Computed values

Compound & System & Theory & Remark & Result \\
\hline
Si(100)-(2×1)-H phase with all dimers doubly occupied as H–Si–Si–H & band of the C-C stretch of CH3 bonded to C (mixed with the rock of CH3 bonded to C; the higher in wavenumber of 2 such; one mode per cell) at the reacting site after the step Si-H* + Hf(NEtMe)4 → Si-NEtMe* + HfH(NEtMe)3, 1.2 nm² supercell & DFT (PBEsol) & not checked against measurements; the product may have lower forms; rough, from few k-points & infrared intensity (per cell, summed over both in-plane directions) 1.1 km/mol \\
amorphous SiO2 with 4.1 OH per nm² & band of the torsion of OH bonded to Si (mixed with the motion of the slab's own bonds; skeletal bend at Si bonded to four O; the higher in wavenumber of 2 such; one mode per cell) at the reacting site after the step O-H* + SiMe3(OEt) → O-SiMe2(OEt)* + CH4, 1.5 nm² cell & r²SCAN+rVV10 & not checked against measurements; one small patch, and a learned potential made the glass; the product may have lower forms; less sure, as it couples to atoms that were held & infrared intensity (per cell, field normal to the surface) 0.7 km/mol \\